Calculated properties

SrBiSb in Cmcm was studied in r²SCAN+rVV10, where its calculated VBM–CBM gap equals 0.00 eV.
Within r²SCAN+rVV10, monoclinic C<sub>13</sub>H<sub>8</sub>N<sub>4</sub>S<sub>4</sub> in C2/c is found to have a m<sub>e</sub>* of 2.40 m_0.
Within r2SCAN, orthorhombic La<sub>2</sub>AuSn<sub>3</sub> in Fmmm is found to have an interband ε<sub>2</sub> at 3 eV of 15 and an interband ε<sub>2</sub> at 5 eV of 7.6.
triclinic CdAl<sub>2</sub>Te<sub>3</sub>Se in P1 was studied in r²SCAN+rVV10, where its EFG V<sub>zz</sub> (Cd) equals -2.00 ×10²¹ V/m², its electric field gradient asymmetry η at the cadmium nucleus equals 0.87, its EFG V<sub>zz</sub> (Se) equals -14.3 ×10²¹ V/m² and its electric field gradient asymmetry η at the selenium nucleus equals 0.47.
hexagonal MgAuIn in P-62m was studied in r2SCAN, where its intensity reflection coefficient at 450 nm equals 76 %, its intensity reflection coefficient at 550 nm equals 74 %, its intensity reflection coefficient at 633 nm equals 76 % and its intensity reflection coefficient at 650 nm equals 77 %.
orthorhombic Sc<sub>4</sub>Al<sub>3</sub>Si in Pmm2 was studied in r2SCAN, where its elastic stiffness C44 equals 36.9 GPa, its elastic stiffness C55 equals 35.5 GPa and its elastic stiffness C66 equals 91.7 GPa.
La2Au4InAl3 in P-4m2 was studied in r2SCAN, where its average Bader volume of La equals 22.7 Å^3, its average Bader volume of Au equals 30.3 Å^3, its average Bader volume of In equals 20.1 Å^3 and its average Bader volume of Al equals 9.9 Å^3.
C10H15Br2Cl3O in P21 was studied in r²SCAN+rVV10, where its formation energy relative to the convex hull equals 138 meV/atom, its cohesion energy equals 4.15 eV atom⁻¹ and its calculated density equals 1.94 g cm⁻³.